Simulation summary

With r2SCAN+rVV10, we obtain for HgCr<sub>2</sub>O<sub>7</sub> (P3<sub>2</sub>) a theoretical minimum vertical gap between the valence and conduction bands of 2.34 eV and a bandgap calculated with spin–orbit coupling (SOC) of 2.11 eV.
With HSE, we obtain for CaZrWO<sub>6</sub> (P-31c) a theoretical minimum vertical gap between the valence and conduction bands of 5.04 eV, a bandgap calculated with spin–orbit coupling (SOC) of 4.94 eV and a theoretical minimum vertical band gap in the presence of SOC of 4.95 eV.